CsAl3 in F222, #22, aluminum-site tin (Sn_Al) (4-fold site), substitution level 1/18
functional: DFT (r2SCAN)
calculated energy of the lowest unoccupied state relative to the highest occupied state: 0.000 eV

GaAlAsSb in Pmm2, #25, gallium-site lead (Pb_Ga), substitution level 1/8
functional: DFT (r2SCAN)
calculated energy of the lowest unoccupied state relative to the highest occupied state: 0.000 eV

ordered Si0.5Ge0.4Sn0.1 in Imm2, #44, silicon-site gallium (Ga_Si) (site 3 of 5), 20% Ga-doped
functional: revTPSS
calculated energy of the lowest unoccupied state relative to the highest occupied state: 0.000 eV

ordered Sn0.2Si0.3Ge0.5 in R3m, #160, tin-site gallium (Ga_Sn) (site 2 of 2), 16.7% Ga-doped
functional: DFT (r2SCAN)
calculated energy of the lowest unoccupied state relative to the highest occupied state: 0.000 eV